DFT results

(110)-oriented Rh4CoGa5 surface (space group P4/mmm), 4.2 Å thick / PET-OMat-S (machine-learned potential) / surface energy: 1.33 J/m2
Rb2TeSe2 (space group Cmc21), (110) surface, 6.3 Å film / MACE-MPA-0+D3(BJ) (machine-learned potential) / surface energy: 0.32 J/m2